## Ba$_{2}$Nb$_{2}$O$_{7}$ (space group Cmc2$_{1}$), (130) surface plane, outermost layer O, subsurface O and Ba, from the bulk band edges
DFT-r2SCAN results
ionization potential: 5.8 eV

## C$_{12}$H$_{8}$Cl$_{2}$FeN$_{4}$ (space group P2$_{1}$/c), (010) surface plane, outermost layer N, subsurface H, CH, N and C, from the bulk band edges
DFT-HSE06 results
ionization potential: 6.0 eV